Simulation summary

## ScTeI [Pmmn, no. 59], 2D sheet, 3-layer slab
LDA results
ionization potential: 5.35 eV